Calculated properties

Cu3S2Se in P-6m2
functional: MACE-MPA-0 (machine-learned potential)
lowest optical phonon at the zone centre (negative if imaginary): -33.93 cm⁻¹

cubic CsHgCl3 in Pm-3m, -1.5% uniaxial strain along [110]
functional: MACE-MPA-0 (machine-learned potential)
remark: without LO-TO splitting
highest zone-center phonon frequency: 196 cm-1

Hf₂ZrGeS₈ in P4̄2m, pressurized to 5 GPa
functional: LDA
lattice constant a: 5.996 Å
lattice constant c: 6.031 Å
density: 5.952 g/cm³
mean distance to the nearest neighbour: 2.372 Å
mean distance from the Ge site to its 4 nearest neighbours: 2.235 Å

Sr₂SnS₄ in Ama2
functional: r2SCAN
longest distance from S to its first shell of neighbours: 2.426 Å

Ba2Sr2MoRuO8 in Amm2
functional: PBE
volume: 14.9 Å³/atom

theta-Al₂O₃, ε_[001] = +2%, uniaxial
functional: PET-OMAD-S (machine-learned potential)
energy relative to the unstrained cell: 3.041 meV/atom
uniaxial stress, positive in tension: 5.352 GPa

Hf₂ZrVO₈ in Cmmm
functional: r2SCAN
net magnetic moment: 0.08 μB/atom

Sc₄AlGaN₆ in C2/m, +1.6% biaxial strain parallel to (001)
functional: PBEsol
remark: without LO-TO splitting
highest zone-center phonon frequency: 641 cm-1

Mn₃S₂Te in P3m1, in the unit cell of Cd₃S₂Te
functional: HSE06
largest spin moment on one atom: 4.570 μB

WVC₂ in Pmm2
functional: optB88-vdW
density of states within about 0.2 eV of the Fermi level: 0.751 states/eV per atom
mean Fermi velocity: 2.904 10⁵ m/s

TiNiCu₂Al₈ in P422
functional: SevenNet-0 (machine-learned potential)
remark: doubtful: it relaxed to a cell whose proportions differ from the given one's by over 8%; without LO-TO splitting
highest zone-center phonon frequency: 316 cm-1

Ba₈P₄OH₂ in I4/mmm
functional: PBEsol
hole mass (harmonic mean over directions): 0.346 m_e